Computed values

We ran LDA on r2SCAN+rVV10 geometries on a free-standing HfO₂ slab (parent phase: polar orthorhombic Pca21, orientation: (010), cation layers: 2) (polar along c, each face carrying 2 H₂O per 26 Å² surface cell) (remark: the same calculation in r2SCAN+rVV10 missed its lab check) and found that its specific surface energy (mean of both faces, relative to the crystal and free H2O at 0 K) is -0.44 J m-2 and its adsorption energy per H₂O relative to the bare film (negative if favorable) is -2.014 eV.